Simulation summary

DFT (r2SCAN) run on monoclinic Sn4PbGeSi2 (Cm), (001)-plane biaxial strain: -1.5% (remark: without LO-TO splitting) finished: top optical phonon = 379 cm-1
PET-MAD-S 1.6 (machine-learned potential) run on orthorhombic La2PdCuAl4 (Amm2) (remark: without LO-TO splitting) finished: top optical phonon = 326 cm-1
HSEsol run on tetragonal Zn4SeSPo2 (I-4) (remark: without LO-TO splitting) finished: top optical phonon = 292 cm-1
DFT (PBEsol) run on T′-La2PdO4 (I4/mmm), using the La2CuO4 cell parameters (remark: without LO-TO splitting) finished: top optical phonon = 645 cm-1